Calculated properties

Within rev-vdW-DF2, HCl on RuAl(100) with Al termination and an Cl precoverage of 5.6 per nm² (A = 1.07 nm²) (remark: an adsorbed state may be short-lived; the search may have missed a lower arrangement of the layer) is found to have a shortest bond from adsorbate Cl to surface Al of 2.44 Å and a Cl-H bond length within the adsorbate of 1.41 Å. Within rev-vdW-DF2, Zr(C2H5)Cp2Cl adsorbed on Al-terminated D023-ZrAl3(110) is found to have a shortest bond from adsorbate Cl to surface Al of 2.50 Å, a longest Zr-C bond length within the adsorbate of 2.54 Å, a longest C-C bond length within the adsorbate of 1.53 Å and a Zr-Cl bond length within the adsorbate of 2.53 Å. AlCl3 on Al3Ta(110) with Al termination and an Br precoverage of 7.2 per nm² (A = 1.4 nm²) was studied in rev-vdW-DF2 (remark: the surface itself rearranges; the layer has a lower arrangement that the search missed; may include a further rebuilding of the surface), where its shortest bond from adsorbate Cl to surface Al equals 2.51 Å and its longest Al-Cl bond length within the adsorbate equals 2.23 Å.